formula; system; method; theoretical lowest direct band-gap energy E_dir [eV]; experiment
B1 FK; (1 1 0) surface plane, 20.6 Å thick film; DFT (LDA); 4.876; bulk FK (rocksalt, Fm-3m): band gap = 10.7 eV